DFT results

| compound | symmetry | system | functional | remark | CBM effective mass [mₑ] |
|---|---|---|---|---|---|
| Tl2O | R-3m | sheet, 2 layers | DFT (r2SCAN) | - | 0.16 |
| MgTiO3 | C2/m, No. 12 | - | DFT-PBEsol | doubtful | 4.89 |
| ordered YTa0.5Nb0.5O4 | P-1, No. 2 | - | DFT-PBE | doubtful | 0.70 |
| ordered Sn0.25Si0.75O2 | C2, No. 5 | - | DFT (r2SCAN) | - | 0.72 |
| MoSeTe | R3m | sheet, 1 layer | DFT (LDA) | doubtful | 0.61 |
| Zn4Te2SSe | Amm2 | - | DFT-PBEsol | - | 0.11 |
| ordered Mg0.125Cd0.875S0.5Te0.25Se0.25 | Pm, No. 6 | - | DFT-PBEsol | - | 0.09 |
| Sc2AsPO8 | I-4m2 | - | DFT (r2SCAN) | - | 0.90 |
| ordered KCl0.6Br0.4 | Immm, No. 71 | - | DFT-PBE | - | 0.42 |
| ordered BeAl1.5Ga0.5O4 | Pm, No. 6 | - | DFT-PBE | - | 0.44 |
| Ta2VNbO10 | Amm2, No. 38 | - | DFT-PBE | doubtful | 1.28 |
| ordered W0.5Mo0.5Se1.5Te0.5 | C2/m, No. 12 | two-dimensional structure, 1L | DFT (r2SCAN) | - | 0.48 |
| As2Se3 | C2/m, No. 12 | two-dimensional structure, thickness of 2 layers | PBE+D3 | - | 0.13 |
| Cd3MgZn2S4Se2 | P3m1, No. 156 | - | DFT-PBE | - | 0.14 |
| HgGaAlTe4 | C2, No. 5 | - | DFT (LDA) | - | 0.11 |
| Sn2GeSiO8 | C2 | - | DFT (r2SCAN) | - | 0.48 |
| ordered GaTe0.5Se0.5 | P6_3mc, No. 186 | - | PBE+D3(BJ) | - | 0.08 |
| ordered Mo0.5W0.5Te2 | C2/m, No. 12 | - | rVV10 | doubtful | 0.53 |
| BiSbSeTe2 | P2/m, No. 10 | - | r2SCAN+D3(BJ) | - | 0.10 |
| AlCl3 | Pm-3m, No. 221 | - | DFT (r2SCAN) | - | 0.25 |
| TiSnO4 | P21/c | - | DFT-PBE | - | 1.51 |
| ordered In0.5Ga0.5Se | R3m, No. 160 | - | PBE+D3 | - | 0.07 |
| W2MoTeS3Se2 | - | sheet | revTPSS | doubtful | 0.64 |
| InGaSc2O6 | R3 | - | DFT (LDA) | - | 0.43 |